Calculated properties

formula & space group & measured & functional & result \\
\hline
AsKSn & P6$_{3}$mc & - & PBE & ρ$_{calc}$ 3.94 g/cm3; decomposition energy (negative if stable) -40 meV per atom; cohesive energy E$_{c}$ 2.74 eV per atom \\
1T-TiTe2 & P-3m1 & density 6.28 g/cm³, cohesive energy 3.84 eV per atom (heats of formation) & r2SCAN+rVV10 & ρ$_{calc}$ 6.14 g/cm3; cohesive energy E$_{c}$ 4.14 eV per atom; total DOS at the Fermi energy 0.416 per eV per atom \\
Ba$_{10}$I$_{8}$O$_{15}$Tb$_{6}$ & P2/m & - & r2SCAN+rVV10 & ρ$_{calc}$ 5.48 g/cm3 \\
GaNi$_{2}$Y & P6$_{3}$/mmc & - & r2SCAN & ρ$_{calc}$ 7.02 g/cm3; cohesive energy E$_{c}$ 4.62 eV per atom; total DOS at the Fermi energy 0.53 per eV per atom \\
Co$_{9}$Fe$_{3}$Ti$_{4}$ & Pm-3m & - & r2SCAN & ρ$_{calc}$ 7.53 g/cm3; decomposition energy (negative if stable) 13 meV per atom; cohesive energy E$_{c}$ 4.98 eV per atom; total DOS at the Fermi energy 0.39 per eV per atom \\
NaMnP & P4/nmm & density 3.13 g/cm³ (Cu2Sb type, measured density) & r2SCAN+rVV10 & ρ$_{calc}$ 3.27 g/cm3; cohesive energy E$_{c}$ 3.41 eV per atom \\
CsCuF$_{3}$ & Cmcm & - & r2SCAN & ρ$_{calc}$ 4.72 g/cm3; decomposition energy (negative if stable) 59 meV per atom; cohesive energy E$_{c}$ 3.74 eV per atom \\
CuFe$_{2}$LiS$_{4}$ & Fmm2 & - & r2SCAN & ρ$_{calc}$ 3.20 g/cm3; cohesive energy E$_{c}$ 4.01 eV per atom \\
ClF$_{7}$Ti$_{2}$ & Cm & - & r2SCAN+rVV10 & ρ$_{calc}$ 2.99 g/cm3; cohesive energy E$_{c}$ 5.16 eV per atom \\
CoCuF$_{6}$ & P2$_{1}$/c & - & r2SCAN+U & ρ$_{calc}$ 4.27 g/cm3; decomposition energy (negative if stable) -10 meV per atom \\
AuGaLi$_{2}$ & F-43m & - & r2SCAN & ρ$_{calc}$ 7.93 g/cm3; decomposition energy (negative if stable) -27 meV per atom; cohesive energy E$_{c}$ 2.88 eV per atom; total DOS at the Fermi energy 0.28 per eV per atom \\
okayamalite (B$_{2}$Ca$_{2}$O$_{7}$Si) & - & - & r2SCAN & ρ$_{calc}$ 3.31 g/cm3; decomposition energy (negative if stable) -1 meV per atom; cohesive energy E$_{c}$ 6.50 eV per atom \\
2-manganese tetraphosphide & - & density 4.065 g/cm³ (triclinic 2-layer (2L), 298 K, X-ray density) & r2SCAN+rVV10 & ρ$_{calc}$ 4.12 g/cm3; decomposition energy (negative if stable) -74 meV per atom; cohesive energy E$_{c}$ 3.90 eV per atom \\
BBe$_{2}$F$_{2}$NaO$_{3}$ & R3 & - & r2SCAN & ρ$_{calc}$ 3.05 g/cm3; decomposition energy (negative if stable) 71 meV per atom; cohesive energy E$_{c}$ 5.72 eV per atom \\
diiron arsenide & Amm2 & - & r2SCAN & ρ$_{calc}$ 7.68 g/cm3; cohesive energy E$_{c}$ 4.02 eV per atom; total DOS at the Fermi energy 0.476 per eV per atom \\
rubidium tetrachloroaurate(III) & C2/c & density 3.95 g/cm³ & r2SCAN+rVV10 & ρ$_{calc}$ 4.17 g/cm3; decomposition energy (negative if stable) -94 meV per atom; cohesive energy E$_{c}$ 2.80 eV per atom \\